ωB97M-V/C-PCM//B3LYP-D4 predicts that the aqueous cleavage of the Si-O bond of Si(CH(CH3)2)(OH)2-OSiH3 (a cluster model of a low-k film or a silane's monolayer) by acid hydrolysis with H3O⁺ (with 3 extra explicit water molecules and 1 M etchant, via an associative route) (remark: this method missed its lab check; in ωB97M-V/SMD it lies below a neighboring minimum, so is no barrier from that side; probably too high, as the hydronium must stay beside the bond) has a Gibbs energy of the first transition state relative to the separated reactants (Si-O forms and 2 H transfers, 25 °C) of 97.1 kJ/mol and a Gibbs energy of the second transition state relative to the separated reactants (Si-O breaks and H transfer, 25 °C) of 91.2 kJ/mol.
r2SCAN+rVV10 gives the reaction HfCp(NMe2)3 → C11H22HfN3* + H* (by C-H scission; HfCp(NMe2)3 = (cyclopentadienyl)tris(dimethylamido)hafnium) at a full inhibitor layer of 2,2,6,6-tetramethyl-3,5-heptanedione (enol) (bound by Hthd → C11H19O2* + ½ H2; 1.9 per nm²), less one molecule per cell, on bare Ru(0001) (1.57 nm² cell) (remark: not checked against measurements; the inhibitors move aside, over an unknown barrier) a transition-state energy (relative to the separated reactants) of -1.40 eV, an activation barrier (from the adsorbed state) of 0.79 eV, a shift of the transition-state energy by the inhibitor (inhibited less uninhibited surface, each at its best site) of 1.65 eV and a reaction energy (from the separated reactants to the adsorbed products) of -2.46 eV.
r2SCAN ΔSCF gives a Zr atom (bonded to 7 O at 2.08 to 2.60 Å; 3.4 Å from the defect's centre; 2.9 Å into the orthorhombic Hf0.5Zr0.5O2 from the electrode's outer plane that the polarization points towards) at H on O's site (1.1 Å outside the electrode's outer plane that the polarization points towards) in a stack of W(001)/o-Hf0.5Zr0.5O2/W(001) capacitor with an excess of 6.0 O/nm² (remark: atoms' shifts narrowly missed their lab check; one small model of the interface; the stack has a lower, rebuilt form; includes a wider rearrangement of the stack; a final state screened by an electron from the metal, up to 1 eV under the poorly screened one; the oxide's binding energies are probably too high) a difference of the Zr 3d binding energy from that of gaseous ZrF4 (the solid's counted from the Fermi level, and the gas's from the vacuum level) of -9.64 eV.
PBEsol on rescaled r2SCAN geometries predicts that a free-standing (110) slab, 0.63 nm thick, of RhAl in Pm-3m (thickness: 3 atomic layers, adsorbate: N (ordered, top side only), coverage: 8 atoms/nm²) (remark: functionals differ widely on its moments) has a largest atomic magnetic moment of 0.00 μB.
PBEsol on HSE06+D3(BJ) geometries predicts that the model's only Hf atom bonded to six O and one Se in the amorphous HfO2 in a stack of amorphous HfO2/monolayer WSe2 stack (remark: atoms' shifts narrowly missed their lab check; one small model of the interface; the frozen core made Hf's shifts 21% too large in test molecules) has an initial-state Hf 4f binding-energy shift (relative to the mean line inside the amorphous HfO2) of -0.04 eV.
harmonic transition-state theory on RPBE//rev-vdW-DF2 predicts that cleavage of iodine from surface-bound SiI2OH, with SiIOH and I both staying adsorbed, on Mo3Si(110) terminated by silicon has a log10 of the forward rate constant in s⁻¹ (200 °C) of 10.5, a log10 of the forward rate constant in s⁻¹ (300 °C) of 10.9, a log10 of the forward rate constant in s⁻¹ (400 °C) of 11.1 and a log10 of the backward rate constant in s⁻¹ (300 °C, per site at unit coverages) of 11.2.
r²SCAN gives an O atom (bonded to 3 In and 1 Zn; 3.95 Å from the defect) at interstitial H (charge -1; as a hydroxyl; nearest metals Ga at 2.5 Å, In at 2.7 Å, In at 2.9 Å, In at 2.9 Å and Zn at 3.0 Å) in amorphous InGaZnO4 (remark: such values missed their lab check; a learned potential made the glass; it may ionize in a larger cell; metals trap two of the electrons, and in HSE06 such forms are almost never as stable as charge +1; includes a lasting rearrangement of the glass) a quadrupole coupling C_Q of ¹⁷O of 2.51 MHz and a field-gradient asymmetry η of 0.51.
HISS predicts that missing O atom near the interface of amorphous Al2O3 with amorphous In3GaZn2O8 (site in the amorphous Al2O3 film, 3.2 Å off interface 2, CN = 3 (Al), electron chemical potential at the a-In3GaZn2O8 VBM, with respect to O2 molecules) (remark: one site in one model; a nearby site is lower; a lower state of another sort isn't counted; not converged with the cell's size; a lower structure may be missing; not checked against measurements) has a formation energy (charge +2) of -1.31 eV.
B2GP-PLYP-D3(BJ)//ωB97X-D3(BJ) predicts that the gas-phase dissociative ionization e⁻ + GaCl2(OSiH3) → GaCl(OSiH3)⁺ + Cl + 2 e⁻ (remark: not checked against measurements) has a thermochemical threshold energy at 0 K of 11.93 eV.
PBEsol ΔSCF on r2SCAN+rVV10 geometries predicts that an O atom (bonded to C, and to Mo of the surface) of intact adsorbed RuCpEt(CO)2 on adsorbate-free Mo (110) facet (surface coverage 0.89 nm⁻²) (remark: its lab check passed, but had no case like this) has a core-level O 1s binding energy (from the Fermi level, calibrated to one measured line) of 531.06 eV.
PBEsol predicts that the step running along the [001] direction on the (110) facet of Ta in Im-3m (unreconstructed monolayer-high step modeled by a (210) vicinal slab with 7.0 Å terraces, at the Ta site having 8 neighbors within a radius of 3.41 Å) has an outward displacement from the bulk site (normal to the vicinal surface) of -0.28 Å, a mean change in its bond lengths from the bulk of -3.6 % and a centre of its occupied d states (relative to the Fermi level) of -1.57 eV.
optB88-vdW//r2SCAN+rVV10 gives an inhibitor layer of acetic acid (bound by AcOH + OH* → C2H3O2* + H2O) on amorphous HfO2 with 6.7 OH per nm² (1.19 nm² cell) (remark: r2SCAN+rVV10 missed its lab check on layers' densities and losses; one patch of a glass that a learned potential made) a reaction energy per added molecule (from 0 to 0.8 per nm²) of -0.45 eV, a reaction energy per added molecule (from 0.8 to 1.7 per nm²) of -0.57 eV, a reaction energy per added molecule (from 1.7 to 2.5 per nm²) of -0.57 eV, a reaction energy per added molecule (from 2.5 to 3.3 per nm²) of -0.52 eV, a reaction energy per added molecule (from 3.3 to 4.2 per nm²) of -0.83 eV and a reaction energy per added molecule (from 4.2 to 5 per nm²) of -0.07 eV.
scalar-relativistic r2SCAN gives a single gas-phase pair of neutral Sc and Y atoms (energies in the center-of-mass system, collision at zero impact parameter, lowest state found) (remark: not checked against measurements) a distance of closest approach (at 1 eV) of 1.951 Å, a distance of closest approach (at 3 eV) of 1.818 Å, a distance of closest approach (at 10 eV) of 1.593 Å, a distance of closest approach (at 30 eV) of 1.346 Å, a distance of closest approach (at 100 eV) of 1.060 Å and a distance of closest approach (at 300 eV) of 0.813 Å.
HSE06 + Boltzmann transport with a constant mean free path gives LiMgPdSn in F-43m (r²SCAN geometry) (remark: the same calculation in r2SCAN missed its lab check) an ordinary weak-field Hall coefficient at 295 K (negative if electron-like) of 2.55 ×10⁻¹⁰ m³/C.
ωB97X-D3(BJ) gives gaseous Rh(Me-amd)2 (name: bis(N,N'-dimethylacetamidinato)rhodium) a zero-point energy of 7.165 eV.
LDA on r2SCAN+rVV10 geometries predicts that an orthorhombic (Pca2_1) ZrO2(111) ferroelectric capacitor with Ru(0001) electrodes at zero bias (6-cation-layer monodomain film, sharp interfaces, hcp Ru electrodes strained to the film lattice, P referenced to cubic fluorite) (remark: not checked against measurements) has an out-of-plane electric field in the film (negative if it opposes the polarization) of 1.3 MV/cm.
r²SCAN gives Nb on Ir's site at the coherent twin boundary on (111) in Ir in Fm-3m (remark: not checked against measurements; the reference site may not be converged) a segregation energy (on the site nearest the fault plane, negative if bound) of -0.116 eV and a segregation energy (on the lowest site near the fault, negative if bound) of -0.174 eV.
ωB97X-D3(BJ) predicts that gaseous MoH2⁻ (sextet, anion of: molybdenum dihydride) has a Hirshfeld charge on the Mo atom of -0.34 e, a Hirshfeld charge on each H atom of -0.33 e, a Hirshfeld spin population on the Mo atom of 4.90 and a Hirshfeld spin population on each H atom of 0.05.
rev-vdW-DF2 gives the reaction CCHCHCHCCH2CH2CO* → CCHCHCHCCHCH2CO* + H* on Rh(211) a C-H distance in the transition state (breaking bond) of 1.55 Å, a magnitude of the transition state's imaginary frequency (rigid slab) of 825 cm-1, a net Bader charge on the adsorbate in the transition state of -0.99 e and a zero-point correction to the forward barrier of -0.16 eV.
RPBE gives Al self-diffusion in bulk fcc Al (remark: the same calculation in r2SCAN missed its lab check) a formation energy of the Al vacancy of 0.65 eV and a formation energy of the Al self-interstitial of 2.84 eV.
harmonic transition-state theory on rev-vdW-DF2 predicts that the reaction CH2NH2* → CHNH2* + H* on Si-terminated TiSi(210) (axes b < c < a) (remark: this method missed its lab check on barriers) has a log10 of the forward rate constant in s⁻¹ (200 °C) of 6.2, a log10 of the forward rate constant in s⁻¹ (300 °C) of 7.5, a log10 of the forward rate constant in s⁻¹ (400 °C) of 8.3 and a log10 of the backward rate constant in s⁻¹ (300 °C, per site at unit coverages) of 5.1.
rev-vdW-DF2 gives the reaction CH3C(CH3)C(CH3)CH3* → CH3C(CH2)C(CH3)CH3* + H* on Al-terminated RuAl(100) a C-H distance in the transition state (breaking bond) of 1.67 Å, a magnitude of the transition state's imaginary frequency (rigid slab) of 731 cm-1, a net Bader charge on the adsorbate in the transition state of -1.51 e and a zero-point correction to the forward barrier of -0.13 eV.
scalar-relativistic r2SCAN gives a single gas-phase pair of neutral Kr and Nb atoms (sign convention: + for a positive Nb end, state: lowest found) a dipole moment (0.7 Å apart) of -1.48 D, a dipole moment (0.8 Å apart) of -1.40 D, a dipole moment (0.9 Å apart) of -0.98 D, a dipole moment (1 Å apart) of -0.36 D, a dipole moment (1.1 Å apart) of -1.53 D and a dipole moment (1.2 Å apart) of -0.98 D.
r²SCAN gives an O atom (bonded to 1 In and 3 Zn; 2.55 Å from the defect) at interstitial H (charge -1; as H on metal; nearest metals Zn at 1.7 Å, Zn at 1.7 Å, Zn at 1.8 Å, Zn at 2.8 Å and In at 3.2 Å) in amorphous In-Zn mixed oxide with a molar In-to-Zn ratio of 1:2 (remark: not checked against measurements; a learned potential made the glass; it may ionize in a larger cell; usually not the lowest form at this charge; without the cell's charged background, about 0.2 eV higher per unit of positive charge; with the core hole its sign may differ) an initial-state O 1s binding-energy shift (relative to its element's mean in the defect-free film) of -0.39 eV and an initial-state O 1s binding-energy shift (relative to the same atom without the defect) of -0.35 eV.
B3LYP-D4/C-PCM gives the reaction Si(OSiH3)2(OH)-OSiH3 + CH3COOH (aq, Si-O cleavage, SiO2 cluster model) (with 3 extra explicit water molecules and 1 M etchant, via an associative route) (remark: this method missed its lab check) a Gibbs energy rise at 25 °C (between the two points that set ωB97M-V's barrier) of 79.5 kJ/mol.
PBE0-D3(BJ)/SMD//B3LYP-D4 with no outer waters predicts that the aqueous conversion of [Cu(S2O3)(H2O)3] (square pyramidal, doublet, ligand bound by 1 S and 1 sulfuryl O) to [Cu(S2O3)(H2O)5] (octahedral, doublet, ligand bound by 1 S) (balanced by liquid water; ligand, in any protonation state: thiosulfate) (remark: not checked against measurements) has a standard Gibbs energy change at 25 °C of 19.9 kJ/mol.
HSE06 at r2SCAN's lattice predicts that the tellurium-oxygen pair (Te(Si)–O(i)) in Si (charge +1, Cs symmetry, local vibrational mode: the 2nd highest of 2, mostly of atoms other than the defect's O) has a harmonic wavenumber (64-site cell, one k-point) of 649 cm-1.
PBEsol predicts that the (223) surface of TiN in Fm-3m (unreconstructed, vicinal to N-ended (111), lowest-energy edge termination in PBEsol at midway chemical potentials, whose least coordinated atom is N with 3 neighbours, with 0.33 fewer N atoms per period than the crystal and its terraces would have) (remark: not checked against measurements) has a surface energy (chemical potentials midway between the pure elements' limits) of 3.37 J/m2.
PBEsol ΔSCF on HSE06 geometries gives an O atom (bonded to 2 Si at 1.64 Å with an angle of 164°; 2.4 Å into the amorphous SiO2 from the Si/SiO2 interface at the channel's upper face) in a stack of ZrO2/SiO2 on Si(001) (remark: atoms' shifts narrowly missed their lab check; one small model of the interface) a core-level O 1s binding-energy shift (relative to the mean line inside the amorphous SiO2 on the channel's upper face) of 0.11 eV, an initial-state part of the O 1s shift (relative to the mean line inside the amorphous SiO2 on the channel's upper face) of 0.22 eV and a final-state (screening) part of the O 1s shift (relative to the mean line inside the amorphous SiO2 on the channel's upper face) of -0.11 eV.
HSE06+rVV10 on r2SCAN+rVV10 geometries predicts that single K atom on unsupported 1H-phase WS2 monolayer with one substitutional O at an upper-face S site (remark: the same calculation in r2SCAN+rVV10 missed its lab check) has a binding energy (at its deepest site, against the free atom, positive if bound) of 1.83 eV, an energy relative to the free atom (at the transition state for passing through) of 8.97 eV, an energy relative to an adatom on the pristine sheet (at its deepest site) of -0.43 eV and an energy relative to an adatom on the pristine sheet (at the transition state for passing through) of 10.38 eV.
r²SCAN predicts that an O atom (bonded to 1 Ga and 2 Zn; 3.29 Å from the defect) at an O vacancy holding one H (charge +1; as H on metal; the missing O was bonded to 1 Ga and 2 Zn; nearest metals Zn at 1.9 Å, Ga at 1.9 Å, Zn at 2.3 Å, Zn at 3.5 Å and In at 3.6 Å) in amorphous mixed oxide of indium, gallium and zinc in the atomic proportions 1:1:4 (remark: such values missed their lab check; a learned potential made the glass) has a quadrupole coupling C_Q of ¹⁷O of 5.72 MHz and a field-gradient asymmetry η of 0.53.
r2SCAN+rVV10 gives monoclinic (P21/c) Hf0.5Zr0.5O2 with Mn on 9.38% of the cation sites and compensating vacancies on 4.69% of the O sites (stress-free, one quasi-random Zr15Hf14Mn3O61 cell) a monoclinic angle of 98.9 degrees, a volume per cation site of 34.61 Å³ and a net spin moment of the cell (from a start with parallel spins) of 15 μB.